Ca1 Ga1 Li2 (Fm$\bar{3}$m, #225) | r2SCAN | formation energy from the elements: -0.24 eV per atom
RbSiTe2 (I4/mcm) | PBEsol | formation energy from the elements: -0.37 eV per atom
Zn2Pb2GeO8 (C2/m) | MACE-MPA-0+D3(BJ) (machine-learned potential) | formation energy from the elements: -1.30 eV per atom
Hg4SnSe2Te3 (Imm2) | GAM (remark: doubtful: it includes the strain energy of another functional's geometry) | formation energy from the elements: 0.13 eV per atom
Cl6 Ra1 Sn1 (R$\bar{3}$, #148) | HSE06 | formation energy from the elements: -1.62 eV per atom
Bi1 In2 La1 O6 (P$\bar{6}$m2, #187) | LAK (remark: doubtful: it includes the strain energy of another functional's geometry) | formation energy from the elements: -2.27 eV per atom
Ga2 Hg1 O2 Se2 (P1, #1) | SevenNet-l3i5 (machine-learned potential) | formation energy from the elements: -0.89 eV per atom
bismuth selenide (R$\bar{3}$, #148) | HSE06 (remark: doubtful: it includes the strain energy of another functional's geometry) | formation energy from the elements: -0.35 eV per atom; vs experimental value: Bi2Se3 (R-3m): formation enthalpy -33.5 kcal/mol (298 K, high-temperature calorimetry)
MgTaRh2 (P4/mmm) | SevenNet-0 (machine-learned potential) (remark: doubtful: it relaxed to a cell whose proportions differ from the given one's by over 8%) | formation energy from the elements: -0.68 eV per atom
Y5SbBi4 (I4/m) | HSE06 (remark: doubtful: it includes the strain energy of another functional's geometry) | formation energy from the elements: -1.20 eV per atom
C2 Cd1 Si1 Zr4 (P$\bar{6}$m2, #187) | LDA (remark: doubtful: it includes the strain energy of another functional's geometry) | formation energy from the elements: -0.72 eV per atom
Ba4 Cr5 Mg1 O15 (P2/m, #10) | PBE+U | formation energy from the elements: -2.42 eV per atom